{"formula": "Hf2Mn5B4", "sg": "Fmmm", "xc": "r2SCAN", "N_5d(EF) of Hf in states/(eV·Hf atom)": 0.60, "N_3d(EF) of Mn in states/(eV·Mn atom)": 0.58, "N_2p(EF) of B in states/(eV·B atom)": 0.12}